First-principles data

* (100) FeCo<sub>2</sub>Pt surface (I-4m2, tetragonal), 3.6 Å film: PBEsol surface energy 2.62 J/m²
* SrY4Rh5 (P4/mmm), (110) surface, 4.8 Å film: MACE-MPA-0 (machine-learned potential) surface energy 0.94 J/m²
* (001) Ba<sub>2</sub>CoN<sub>2</sub> surface (I4/mmm, tetragonal), 12.7 Å film: LDA surface energy 0.55 J/m²
* (11-20) CuCrS<sub>2</sub> surface (R3m, rhombohedral), 3.5 Å film: SCAN (remark: doubtful: it includes the strain energy of another functional's geometry) surface energy 0.66 J/m²
* InGaAl2O6 (C2/c), (001) surface plane, t_film = 7.8 Å: SevenNet-l3i5+D3(BJ) (machine-learned potential) surface energy 1.45 J/m²
* (010) In<sub>2</sub>GaP<sub>2</sub>As surface (Cm, monoclinic), 10.2 Å film: SCAN+rVV10 (remark: doubtful: it includes the strain energy of another functional's geometry) surface energy 0.77 J/m²
* Rb2ZnGe (Cmcm), (010) surface, 11.8 Å film: r²SCAN surface energy 0.48 J/m²
* (010) Y<sub>2</sub>IrSi surface (Amm2, orthorhombic), 8.3 Å film: PET-OMat-S (machine-learned potential) surface energy 1.08 J/m²